Calculated properties

Task: estimate the optB88-vdW result for rhombohedral Lu2SbBi (R-3m).
Answer: computed band gap 0.00 eV

Q: What does DFT (PBEsol) give for tetragonal Ni2NpSi2 (I4/mmm) ((110) biaxial strain, ε = +2.25%)?
A: The computed band gap is 0.00 eV.